Computed values

Formula & System & Theory & Remark & Out-of-plane electric field in the film (negative if it opposes the polarization) [MV/cm] \\
\hline
a shorted capacitor of wurtzite AlN (0001) between Pt(111) electrodes & 8 cation planes thick, fcc Pt strained to fit the film, abrupt single-domain model, with 1/3 H added for each outermost cation at its top interface, polarized toward the top interface & r²SCAN+rVV10 & not checked against measurements; an electrode reconstructed & -0.7 \\
a shorted capacitor of polar (Pca21) Hf0.5Zr0.5O2 (001) between Mo(111) electrodes & 8 cation planes thick, ordered alloy, bcc Mo strained to fit the film, abrupt single-domain model, polarization counted from cubic fluorite & RPBE on r²SCAN+rVV10 geometries & not checked against measurements; the electrode is strained by up to 6.3%; an electrode reconstructed & 6.0 \\